Calculated properties

With DFT (r2SCAN), we obtain for Zr₃Sr₅F₂₂ (space group No. 18) an average QTAIM atomic volume of Sr of 16.0 Å³, an average QTAIM atomic volume of Zr of 9.4 Å³ and an average QTAIM atomic volume of F of 13.5 Å³.
Calculations on Ti3NiAl3Si2 (space group P-62m) with DFT (r2SCAN) yield an average QTAIM atomic volume of Ti of 10.9 Å³, an average QTAIM atomic volume of Ni of 24.6 Å³, an average QTAIM atomic volume of Al of 7.8 Å³ and an average QTAIM atomic volume of Si of 25.1 Å³.
Calculations on Sn₂CaI₆ (space group No. 166) with r²SCAN+rVV10 yield an average QTAIM atomic volume of Ca of 14.5 Å³, an average QTAIM atomic volume of Sn of 25.1 Å³ and an average QTAIM atomic volume of I of 49.7 Å³.
Calculations on GaZn₂Cu₈ (space group No. 71) with DFT (r2SCAN) yield an average QTAIM atomic volume of Cu of 12.5 Å³, an average QTAIM atomic volume of Zn of 13.7 Å³ and an average QTAIM atomic volume of Ga of 12.4 Å³.
Calculations on ordered Ta₁.₅Nb₁.₅B₂ (space group No. 38) with DFT (r2SCAN) yield an average QTAIM atomic volume of Ta of 13.5 Å³, an average QTAIM atomic volume of Nb of 13.8 Å³ and an average QTAIM atomic volume of B of 11.0 Å³.
Calculations on α-CrTl₄I₆ with r²SCAN+U+rVV10 yield an average QTAIM atomic volume of Tl of 30.6 Å³, an average QTAIM atomic volume of Cr of 14.0 Å³ and an average QTAIM atomic volume of I of 43.2 Å³.
Calculations on Ru₃Cr (space group No. 44) with DFT (r2SCAN) yield an average QTAIM atomic volume of Cr of 9.9 Å³ and an average QTAIM atomic volume of Ru of 14.5 Å³.
Calculations on NbBiEu₂O₆ (space group No. 12) with DFT (r2SCAN) yield an average QTAIM atomic volume of Eu of 18.2 Å³, an average QTAIM atomic volume of Bi of 17.4 Å³, an average QTAIM atomic volume of Nb of 9.1 Å³ and an average QTAIM atomic volume of O of 13.8 Å³.
With DFT (r2SCAN), we obtain for Ni₂La₂Ge₃ (space group No. 63) an average QTAIM atomic volume of La of 21.3 Å³, an average QTAIM atomic volume of Ni of 15.0 Å³ and an average QTAIM atomic volume of Ge of 21.7 Å³.
Calculations on Pu₄CdO₁₂ (space group No. 12) with r²SCAN+U yield an average QTAIM atomic volume of Cd of 15.1 Å³, an average QTAIM atomic volume of Pu of 15.3 Å³ and an average QTAIM atomic volume of O of 16.0 Å³.
Calculations on Ti4N (space group Pm-3m) with DFT (r2SCAN) yield an average QTAIM atomic volume of Ti of 15.0 Å³ and an average QTAIM atomic volume of N of 12.0 Å³.
Calculations on HgPb₆Cl₁₂ (space group No. 148) with r²SCAN+rVV10 yield an average QTAIM atomic volume of Pb of 24.7 Å³, an average QTAIM atomic volume of Hg of 43.2 Å³ and an average QTAIM atomic volume of Cl of 31.9 Å³.